Computed values

When a (311) slab of Cu (copper) (10.7 Å thick) is calculated with LDA (VWN), the density of states within about 0.2 eV of the Fermi energy is 0.289 states/eV per atom.
We ran DFT-PBE on the (001) surface of RhO2 (P42/mnm) (7.8 Å film) and found that its density of states within about 0.2 eV of the Fermi energy is 0.904 states/eV per atom.
When a (001) slab of orthorhombic YGe3 (#63) (7.8 Å thick) is calculated with DFT-PBEsol, the density of states within about 0.2 eV of the Fermi energy is 0.447 states/eV per atom.
We ran DFT (r2SCAN) on the (11-20) surface of Si3C (R3m) (9.9 Å film) and found that its density of states within about 0.2 eV of the Fermi energy is 0.207 states/eV per atom.
When 1T-tantalum disulfide is calculated with WC, the density of states within about 0.2 eV of the Fermi energy is 0.468 states/eV per atom and the mean magnitude of the group velocity on the Fermi surface is 5.586 10⁵ m/s.
When orthorhombic PbSnGe2 (#31) is calculated with r2SCAN+D3(BJ) (remark: doubtful), the density of states within about 0.2 eV of the Fermi energy is 0.068 states/eV per atom.
We ran DFT (LDA) on a (010) slab of monoclinic Mo2TiS4 (#12) (4.7 Å thick) and found that its density of states within about 0.2 eV of the Fermi energy is 0.448 states/eV per atom.
We ran optB88-vdW on a (100) slab of orthorhombic BaSi (barium monosilicide) (#63) (5.0 Å thick) and found that its density of states within about 0.2 eV of the Fermi energy is 0.731 states/eV per atom.
When a freestanding sheet of 4H-niobium diselenide (#187) (5 monolayers) is calculated with DFT (LDA), the density of states within about 0.2 eV of the Fermi energy is 0.875 states/eV per atom.
We ran DFT-PBE on the (101) surface of tetragonal BaFe2As2 (I4/mmm) (3.7 Å film) (remark: doubtful) and found that its density of states within about 0.2 eV of the Fermi energy is 0.875 states/eV per atom.
When the (111) surface of L12 Cu3Au (Pm-3m) (6.4 Å film) is calculated with WC (remark: doubtful: the k-mesh, or the interpolation on it, may be too coarse), the density of states within about 0.2 eV of the Fermi energy is 0.511 states/eV per atom.
When a (110) slab of β-AgLi (#221) (8.9 Å thick) is calculated with r2SCAN+D3(BJ), the density of states within about 0.2 eV of the Fermi energy is 0.294 states/eV per atom.
We ran WC on trigonal Ga2CO (#156) and found that its density of states within about 0.2 eV of the Fermi energy is 0.121 states/eV per atom.
When CuCrTe2 (P-4m2) is calculated with DFT (LDA), the density of states within about 0.2 eV of the Fermi energy is 0.587 states/eV per atom, the mean magnitude of the group velocity on the Fermi surface is 3.267 10⁵ m/s, the degree of spin polarisation around E_F is 99.97 % and the maximum atom-resolved spin moment is 3.400 μ_B.
We ran optB86b-vdW on a (0001)-oriented film of TaSi2 (tantalum disilicide) (thickness t ≈ 9 Å) and found that its density of states within about 0.2 eV of the Fermi energy is 0.736 states/eV per atom.
When orthorhombic MoTiSi4 (#22) is calculated with DFT-PBEsol, the density of states within about 0.2 eV of the Fermi energy is 0.363 states/eV per atom.
When a (100) slab of tetragonal Ag3Pd (#139) (4.1 Å thick) is calculated with revPBE (remark: doubtful), the density of states within about 0.2 eV of the Fermi energy is 0.436 states/eV per atom.
When rhombohedral SnNiAs2 (#160) is calculated with optB88-vdW, the density of states within about 0.2 eV of the Fermi energy is 0.627 states/eV per atom and the mean magnitude of the group velocity on the Fermi surface is 5.129 10⁵ m/s.
We ran rev-vdW-DF2 on a freestanding sheet of trigonal Pb3CSe (#156) (number of layers: 1) and found that its density of states within about 0.2 eV of the Fermi energy is 0.451 states/eV per atom.
When the (0001) surface of Tl3Pb (P63/mmc) (5.6 Å film) is calculated with rev-vdW-DF2 (remark: doubtful), the density of states within about 0.2 eV of the Fermi energy is 0.686 states/eV per atom.
When a (001) slab of TiN (titanium nitride) (10.5 Å thick) is calculated with DFT-PBEsol, the density of states within about 0.2 eV of the Fermi energy is 0.410 states/eV per atom.
When a freestanding sheet of monoclinic VHfS4 (#13) (number of layers: 1) is calculated with PBE+D3(BJ), the density of states within about 0.2 eV of the Fermi energy is 0.370 states/eV per atom, the degree of spin polarisation around E_F is 94.13 % and the maximum atom-resolved spin moment is 1.017 μ_B.
We ran DFT-PBE on tetragonal TeSe (#123) and found that its density of states within about 0.2 eV of the Fermi energy is 0.557 states/eV per atom and its mean magnitude of the group velocity on the Fermi surface is 14.16 10⁵ m/s.
We ran PBE+D3(BJ) on orthorhombic CuAg2Sb (#31) and found that its density of states within about 0.2 eV of the Fermi energy is 0.236 states/eV per atom.